First-principles data

Task: estimate the optB88-vdW on rev-vdW-DF2 geometries result for an ordered monolayer of the alkene C12H7F17 (Ge-H* + R-CH=CH2 → Ge-CH2CH2R*, R = 1H,1H,2H,2H-perfluorodecyl) on H:Ge(100)-(2×1) with one Ge–H bond per dimer atom (3.13 molecules/nm², 2 per cell) (remark: not checked against measurements).
Answer: reaction energy per molecule relative to the uncoated surface and gas-phase molecules (negative = favorable) -2.49 eV

Q: What does r2SCAN+rVV10 on rev-vdW-DF2 geometries give for an ordered monolayer of the phosphonic acid C12H27O3P (R-PO(OH)2 → RPO3H* + H*, R = dodecyl, H* on a surface anion) on bare wurtzite ZnO(10-10) (2.98 molecules/nm², 1 per cell) (remark: not checked against measurements; protons moved, so the layer isn't quite the equation's product)?
A: The reaction energy per molecule relative to the uncoated surface and gas-phase molecules (negative = favorable) is -4.27 eV.